Task: estimate the DFT-HSE06 result for HfNbN2 (Pmm2).
Answer: N(E) within ~0.2 eV of E_F 0.433 states/eV per atom and average electron speed at the Fermi level 3.898 10⁵ m/s